* Pt3Zn3As2 in Pmm2: PBEsol ρ 12.59 g cm⁻³, mean nearest-neighbour distance 2.601 Å, lattice parameter along the a axis 4.730 Å, lattice parameter b 5.801 Å, unit cell dimension c 4.475 Å, average distance from the As site to its 12 nearest neighbors 2.806 Å